We ran MACE-MPA-0 (machine-learned potential) on a neutral Al vacancy in In2GaAlP4 in Pc (32-atom cell, from the pure elements) (remark: doubtful: a label or description may not fit the structure that was computed) and found that its formation energy is 3.19 eV.